crystal & system & functional & remark & energy of substitutional O relative to the lowest-energy O configuration there [eV] & relative energy of interstitial O, referenced to the most stable O state there [eV] \\
\hline
O diffusion along the Σ5(210)[001] STGB in fcc Au & - & DFT-r2SCAN & this method missed its lab check & 0.12 & 0.00 \\
O hopping along the Al/TiN coincidence interface (Al(111) ∥ TiN(111), Ti-terminated) & commensurate 13:12 interface supercell, rotated 16.1°, TiN strained -1.7%/-1.7% & DFT-PBEsol & the same calculation in r2SCAN missed its lab check; an idealized interface & 0.53 & 0.00 \\